Calculations on MnMg2Se3 [C2/m, #12] with RPBE yield a largest on-site spin moment of 4.345 μB.

Calculations on CoMoSi [F-43m, #216] with PBEsol yield a largest on-site spin moment of 0.413 μB.

Calculations on a nanosheet of Sb8PTe11 with LDA (remark: doubtful) yield a largest on-site spin moment of 0.000 μB.

Calculations on GdLiSe2 [R-3m, #166] with PBEsol yield a largest on-site spin moment of 6.901 μB.